First-principles data

Formula & Symmetry & System & Theory & Result \\
\hline
hafnium nitride iodide & R-3m & absolute temperature 300 K & r2SCAN+rVV10 & median vg (heat carriers, lowest-κ direction) 1.2 km/s; median heat-carrier lifetime in the least thermally conductive direction 98 ps \\
PrSbO4 & P21/c & absolute temperature 600 K & DFT (r2SCAN) & cutoff frequency for 50% of the phonon heat transport in 100 nm grains 74 1/cm; cutoff frequency for 90% of the phonon heat transport in 100 nm grains 356 1/cm \\
MgBeS2 & I-42d & - & DFT (r2SCAN) & ordinary refractive index 2.089; n (E ∥ c) 2.086 \\
AgSiBO4 & I-4 & - & DFT (r2SCAN) & vib. free energy (50 K) 97 meV per atom; vib. free energy (100 K) 95 meV per atom; vib. free energy (200 K) 87 meV per atom; vib. free energy (298 K) 74 meV per atom; vib. free energy (600 K) 3 meV per atom; vib. free energy (1000 K) -142 meV per atom \\
C6H3Li2N3O7 & P21 & - & r2SCAN+rVV10 & mean vibrational wavenumber of the Li sublattice 387 1/cm; mean vibrational wavenumber of the C sublattice 910 1/cm; mean vibrational wavenumber of the O sublattice 500 1/cm; mean vibrational wavenumber of the N sublattice 799 1/cm; mean vibrational wavenumber of the H sublattice 1555 1/cm \\
Na3RuH7 & P42/mnm & electrons & r2SCAN + spin-orbit coupling & Seebeck coefficient α for a doping density of 1e+18/cm³ at 600 K -630 uV/K; Seebeck coefficient α for a doping density of 1e+19/cm³ at 600 K -432 uV/K; Seebeck coefficient α for a doping density of 1e+20/cm³ at 600 K -237 uV/K; Seebeck coefficient α for a doping density of 1e+21/cm³ at 600 K -78 uV/K \\
CuAu-type BiNa & - & - & PBEsol + spin-orbit coupling & ωp (E ∥ a) 6.6 eV; plasma frequency ωp along c 2.5 eV \\
UCr2Cs2Se6 & C2/m & absolute temperature 300 K & r2SCAN+rVV10 & lattice thermal conductivity along the a axis 1.7 W/m·K; LTC along the b-axis 1.5 W/m·K; lattice thermal conductivity along the c axis 0.90 W/m·K \\